compound & case & functional & remark & ¹¹⁵In NMR quadrupolar coupling parameter C_Q [MHz] & asymmetry parameter of the nuclear quadrupole interaction \\
\hline
low-density a-InGaZnO4 model with ρ = 5.53 g·cm⁻³ & In atom (neighbours O at 2.12, 2.15, 2.26 and 2.28 Å; H at 1.72 Å; nearest metal Zn at 3.24 Å; 1.72 Å from the defect) at interstitial H (charge -1; as H on metal; nearest metals In at 1.7 Å, Ga at 2.9 Å, In at 2.9 Å, Ga at 3.4 Å and Ga at 3.5 Å) & HSE06 on r2SCAN geometries & such values missed their lab check, which had only other elements; a learned potential made the glass; usually not the lowest form at this charge; includes a lasting rearrangement of the glass & -535 & 0.69 \\